Simulation summary

Within TASK, H_i near the SiO2/Al0.25Ga0.75N interface, both polar faces of Al0.25Ga0.75N (4.8 Å inside Al0.25Ga0.75N from interface 2, where its N face (000-1) meets SiO2, charge +1 geometry bonded to 1 N, charge -1 geometry bonded to 3 Al) (remark: one site in one model; the same calculation in HSE06 missed its lab check) is found to have a (+1/-1) charge transition level above the VBM of Al0.25Ga0.75N of 2.27 eV. Within HISS, a Si dangling bond (backed by three N) with added O near the interface of Si3N4 on the polar faces of Al0.25Ga0.75N (1.0 Å into the amorphous Si3N4 from interface 2, the N face, (000-1), of Al0.25Ga0.75N against Si3N4) (remark: one site in one model; a metastable level in HSE06; a lower structure may be missing; the passivant also bonds to other atoms; the same calculation in HSE06 missed its lab check) is found to have a (0/-1) charge transition level above the VBM of Al0.25Ga0.75N of 1.55 eV.